DFT results

tetragonal perovskite BaTiO₃, point defect V_O⁰ (next to 2 Ti), 30-site supercell, all Δμ = 0 relative to the elemental phases by DFT-PBE → formation energy E_f 5.4 eV
NiPtAl14 (space group Cmmm) by DFT-PBE (remark: doubtful: it includes the strain energy of another functional's geometry) → heat of formation -0.2 eV atom⁻¹
LiH₂N (space group C2, monoclinic), point defect Zn_Li (4-fold site), 1/8 substitution by optB88-vdW → ΔE_sub 2.7 eV
TaNb2N3 (space group Pmn21), S substituting for N (next to 5 Nb and 1 Ta), 16.7% S by DFT-PBE → density of states N(E) averaged over approximately EF ± 0.4 eV 0.205 states/eV per atom
La₃TeS₂ (space group I4/mmm, tetragonal) by PET-OMAD-S (machine-learned potential) → heat of formation -1.8 eV atom⁻¹
TiSn₂S₄Se₂ (space group Cm, monoclinic), 2D sheet, 2 ML by PBE+D3(BJ) → cleavage energy Ecl 0.4 J m⁻²
Ti₂VC₂N (space group I4mm, tetragonal) by revPBE → density of states N(E) averaged over approximately EF ± 0.2 eV 0.423 states/eV per atom
Pt₅S₅Se₃Te₂ (space group Cm, monoclinic) by PBE+D3(BJ) → length of lattice vector a 20.70 angstrom, length of lattice vector b 3.727 angstrom, unit cell dimension c 8.310 angstrom, β (conventional cell) 111.2 deg